Calculated properties

| formula | space group | case | functional | remark | binding energy of interstitial N to the vacancy (positive if they attract, without zero-point energy) [eV] | binding energy of interstitial N to the vacancy (positive if they attract, with zero-point energy from r2SCAN) [eV] |
|---|---|---|---|---|---|---|
| copper dialuminide | I4/mcm, no. 140 | N bound to the Cu vacancy, N coordinated by 4 Al | RPBE on rescaled r2SCAN geometries | not checked against measurements | 0.20 | 0.20 |
| titanium aluminide | P4/mmm, no. 123 | N bound to the Al vacancy, nitrogen with 1 Al and 4 Ti in its coordination shell | PBEsol on rescaled r2SCAN geometries | not checked against measurements; run without spin, though r2SCAN would give the crystal moments | 0.65 | 0.64 |